trigonal Bi1 Mg3 Sb1 (P3m1, No. 156), +1.6% (0001) biaxial strain by MACE-MPA-0 (machine-learned potential) => lowest optical-branch frequency at the BZ center (negative for an imaginary mode) 53.96 cm-1
Bi2 Ge1 Te4, 2D slab by r2SCAN => lowest optical-branch frequency at the BZ center (negative for an imaginary mode) 16.34 cm-1
tetragonal Al1 Co1 Ru1 Ta1 (P4mm, No. 99), pressure: 2 GPa by PBEsol => lowest optical-branch frequency at the BZ center (negative for an imaginary mode) 145.3 cm-1
alpha-CuInSe2, -0.75% (001) biaxial strain by PET-OMat-S+D3(BJ) (machine-learned potential) => lowest optical-branch frequency at the BZ center (negative for an imaginary mode) 48.43 cm-1